At the rev-vdW-DF2//r²SCAN+rVV10 level, the reaction SiH2CH3* → SiH(CH3)* + H* (decomposition of an adsorbed fragment; the group's H moves to a surface Ge atom that is bonded to its site, and its Si atom bonds to a surface Ge atom that is bonded to its site) at neighbouring atoms of two dimers in one row (Ge-SiH2CH3 and Ge-H) on otherwise clean Ge(001)-2×1 (2.56 nm² cell) (remark: r2SCAN+rVV10 missed its lab check on barriers; a state with two lone dangling bonds may have a lower, spin-polarized form; the reference surface relaxed to a lower form) shows a forward reaction barrier, Ea,fwd of 0.63 eV and a reverse activation energy of 0.16 eV.

According to rev-vdW-DF2//r²SCAN+rVV10, the reaction Ge2H5* + H* → GeH2* + GeH4(g) (elimination from an adsorbed fragment; the group's GeH3 leaves with the other site's H, and its Ge atom bonds to that site) at the two atoms of one dimer (Ge-Ge2H5 and Ge-H) on (001)-oriented Si with an otherwise H-saturated 2×1 surface reconstruction (simulation cell of area 2.36 nm²) (remark: not checked against measurements) has an Ea as the largest rise from a minimum to a saddle point of 2.08 eV.

According to rev-vdW-DF2//r²SCAN+rVV10, the reaction O-H* + WF6 → O-WF5* + HF (first ligand exchange) on 4H-SiC(0001) terminated by OH at full coverage, one per top Si atom (surface supercell of 0.98 nm²) (remark: r2SCAN+rVV10 missed its lab check on barriers; a lower path may exist; on the hexagonally stacked one of this polytype's two terraces) has a ΔE‡ (from the adsorbed state) of 0.96 eV, a relative energy of the transition state (zero = separated reactants) of 0.75 eV, a reverse barrier (from the adsorbed state) of 0.77 eV and an Ea,overall incl. desorption (largest energy increase from any state to a later one) of 0.96 eV.

According to HSE06-D3(BJ)//r²SCAN+rVV10, the etch step (*Cl)(*O)(*OH)2AlCl2 → the surface without it + AlCl3(g) (AlCl3 leaving; once the site has reacted with 3 HCl) on Al2O3 (amorphous, clean surface) (at the Al that starts bonded to O at 1.87, O at 1.94, O at 1.99, Cl at 2.25, Cl at 2.35 and Cl at 2.43 Å, whose 1.94 Å bond breaks, whose 1.87 Å bond breaks, whose 1.99 Å bond breaks, 1.11 nm² cell) (remark: not checked against measurements; a higher saddle may lie on the way; it's only for a move to another site; one patch of a glass that a learned potential made; the saddle covers only part of the step; the saddle may be that of another motion) has an E_act (from an intermediate) of 0.93 eV, an energy barrier for the reverse reaction, starting from an intermediate of 0.53 eV and an effective activation energy Ea,eff (largest rise from any state to any subsequent state, desorption included) of 3.15 eV.

According to RPBE//r²SCAN+rVV10, the reaction Al(CH3)2* → AlCH3* + CH3* (decomposition of an adsorbed fragment; the group's CH3 moves to a surface In atom that is bonded to its site, and its Al atom bonds to a surface As atom that is two bonds from its site) at two bonded surface atoms (In-CH3 and As-Al(CH3)2) on otherwise adsorbate-free InAs(110) surface (surface supercell of 1.57 nm²) (remark: r2SCAN+rVV10 missed its lab check on barriers; the surface rearranged as it relaxed) has an activation barrier relative to the start of the reaction pathway of 0.84 eV and a reverse activation energy of 0.18 eV.

According to rev-vdW-DF2//r²SCAN+rVV10, the ligand transfer F* + SiCl2(CH3)2 → Cl* + SiFCl(CH3)2, which hands Cl to a top Si atom (originally bonded to 3 N and 1 F) on β-Si3N4(0001) surface terminated with 6.0 F and 6.0 NH per nm² (cell area 1.50 nm²) (remark: r2SCAN+rVV10 missed its lab check on barriers) has a barrier height measured from the adsorbed state of 2.13 eV, an apparent activation barrier relative to the separated reactants of 1.77 eV, an Ea,rev (from the adsorbed products) of 2.05 eV and an Ea,overall (largest rise from any state to a later one, incl. desorption) of 2.13 eV.

At the r²SCAN+rVV10 level, the reaction Zr-O + HBr → Zr-Br + H-O of one molecule with one Zr-O bond in vitreous ZrO2 (one site chosen for a low-lying TS, d(Zr–O) = 1.96 Å, ∠Zr–O–Zr = 146°, 6 O on the attacked Zr, 2 Zr on the leaving O) (remark: barely checked against measurements; a learned potential made the glass; other bonds change too; probably about 0.2 eV too low, to judge by coupled cluster on molecules; the search is unsure in glasses with a metal; next to no barrier is left with zero-point energy) shows a reaction barrier measured from the molecule's most stable state beside the bond of 0.05 eV.

According to HSE06-D3(BJ)//r²SCAN+rVV10, the reaction OH* + AcOH → OAc* + H2O (surface group's replacement) on hydroxylated (110) face of rutile SnO2 with 4.7 terminal OH and 4.7 bridging OH per nm² (surface supercell of 1.29 nm²) (remark: not checked against measurements; sensitive to the slab's thickness) has a ΔE‡ (from the adsorbed state) of 1.07 eV, a relative energy of the transition state (zero = separated reactants) of 0.31 eV and an activation energy of the reverse reaction starting from the adsorbed products of 0.80 eV.

According to RPBE//r²SCAN+rVV10, the reaction Ga(CH3)3(g) → Ga(CH3)2* + CH3* (dissociative adsorption; Ga(CH3)2 goes to the N atom and CH3 to the B atom) at two bonded surface atoms (bare B and bare N) on bare GaN(10-10) (surface supercell of 1.32 nm²) (remark: r2SCAN+rVV10 missed its lab check on barriers) has a ΔE‡ (from the adsorbed state) of 0.88 eV, a relative energy of the transition state (zero = separated reactants) of 0.91 eV and a reverse activation energy of 0.62 eV.

According to PBE0-D3(BJ) on r²SCAN+rVV10 geometries, the reaction Ga-O + NH3 → Ga-NH2 + H-O of one molecule with one Ga-O bond in vitreous Ga2O3 (reaction at the bond whose TS lies lowest of those examined) (remark: barely checked against measurements; a learned potential made the glass; probably about 0.2 eV too low, to judge by coupled cluster on molecules; the search is unsure in glasses with a metal; the attacked bond doesn't fully break) has a reaction barrier measured from the molecule's most stable state beside the bond of 0.89 eV.

At the RPBE//r²SCAN+rVV10 level, the reaction O-H* + SiH3(NsBu2) → O-SiH3* + HNsBu2 (first ligand exchange; NsBu2 = di-sec-butylamido) on a-SiO2 (4.1 OH/nm²) (simulation cell of area 1.45 nm²) (remark: r2SCAN+rVV10 missed its lab check on barriers; one patch of a glass that a learned potential made) shows an Ea as the largest rise from a minimum to a saddle point of 0.27 eV, a transition state energy ETS referenced to the non-interacting reactants of 0.59 eV, an Eb,rev (largest rise from a minimum to a transition state) of 0.56 eV and an overall ΔE‡ including the desorption step (greatest rise from any state to any that follows it) of 0.59 eV.

At the ωB97M-V//r²SCAN+rVV10 level, the ligand transfer F* + Hhfac → hfac* + HF, which hands hfac to a top Ga atom (originally bonded to 3 N and 3 F) on GaN(0001) with 3 F per 4 outermost Ga atoms (cell area 1.40 nm²) (remark: r2SCAN+rVV10 missed its lab check on barriers; a higher saddle may lie on the way; other bonds change too; the polar slab has an unscreened field) shows a barrier height measured from the adsorbed state of 0.42 eV, an Ea,rev (from the adsorbed products) of 1.05 eV and an Ea,overall (largest rise from any state to a later one, incl. desorption) of 1.34 eV.

At the r²SCAN+rVV10 level, the etch step *Zn + *OH + HF(g) + HF(g) → *Zn-F + HF(g) + H2O(g) (HF turning OH into H2O, with a second HF as the proton's relay) on ZnO(0001) (wurtzite), hydroxylated with 5.6 bridging OH/nm² (in-plane cell area of 1.08 nm²) (remark: not checked against measurements; a higher saddle may lie on the way; the polar slab has an unscreened field; the saddle covers only a later part of the step) shows an Ea from the start of the path of 0.16 eV, a transition state energy ETS referenced to the free reactants of -2.56 eV and an effective activation energy Ea,eff (largest rise from any state to any subsequent state, desorption included) of 2.30 eV.

At the RPBE//r²SCAN+rVV10 level, the reaction SnH3* → SnH2* + H* (decomposition of an adsorbed fragment; the group's H moves to a surface Si atom that is three or more bonds from its site, and its Sn atom bonds to a surface Si atom that is two bonds from its site) at the two atoms of one dimer (Si-SnH3 and Si-H) on otherwise adsorbate-free Si(001)-(2×1) (surface supercell of 2.36 nm²) (remark: r2SCAN+rVV10 missed its lab check on barriers; a state with two lone dangling bonds may have a lower, spin-polarized form) shows a forward reaction barrier, Ea,fwd of 0.36 eV and a reverse activation energy of 1.13 eV.

At the r²SCAN+rVV10 level, the reaction O-H* + O-TiF3* → (O)2TiF2* + HF (later ligand exchange; following O-H* + TiF4 → O-TiF3* + HF; the grafted Ti is bonded to one O and one OH of the surface) on hydroxylated anatase TiO2(001), with 4.7 terminal OH per nm² (1.28 nm² cell) (remark: this method missed its lab check on barriers) shows a forward reaction barrier, Ea,fwd of 0.69 eV, an activation energy of the reverse reaction starting from the adsorbed products of 0.18 eV and an Ea,overall incl. desorption (largest energy increase from any state to a later one) of 0.93 eV.

According to rev-vdW-DF2//r²SCAN+rVV10, the ligand transfer F* + Sn(acac)2 → acac* + SnF(acac), which hands acac to a top Sn atom (originally bonded to 6 F) on SnF4 surface with (001) orientation (cell area 1.65 nm²) (remark: r2SCAN+rVV10 missed its lab check on barriers; a higher saddle may lie on the way; the saddle covers only a later part of the step) has an Ea from the initial state of the path of 0.19 eV, an apparent activation barrier relative to the separated reactants of -1.48 eV and an Ea,overall (largest rise from any state to a later one, incl. desorption) of 0.85 eV.